DFT results

1. amorphous SiO2 with a surface OH density of 4.1 nm⁻², etch step (*O)2SiF2 + NH3(g) → (*O)SiF2(NH2) + *OH (NH3 breaking the Si-O back bond; once the site has reacted with 1 HF), central Si with r(Si–F) = 1.57, 1.58 Å and r(Si–O) = 1.59, 1.61 Å before reaction, scissile bond 1.59 Å, A_cell = 1.45 nm²: r2SCAN+rVV10 (remark: one patch of a glass that a learned potential made; one site of one small amorphous model; other bonds change too; the saddle covers only part of the step; the surface is metastable, as it has a lower form; charges from the smooth valence density) total Bader charge of the atoms that came from the gas (at the transition state) 0.06 e